DFT results

formula & space group & theory & Re(ε) at 633 nm & imaginary dielectric function ε2(633 nm) \\
\hline
LaCuAg & C2/m & r2SCAN & -5.6 & 12 \\
Al4Au8La & I4/mmm & r2SCAN & -14 & 18 \\
Rh7Sc4P6 & Im-3m & r2SCAN & 6.8 & 15 \\
CuPtIrZr & Pmmm & r2SCAN & 17 & 41 \\
Rh6NbSc & Fm-3m & r2SCAN & -7.7 & 40 \\
Ru4SrB4 & P42/n & r2SCAN & 8.4 & 19 \\
Al2InZr2 & P4/mbm & r2SCAN & 6.6 & 19 \\
BeNi2Si2 & P-3m1 & r2SCAN & 5.9 & 12 \\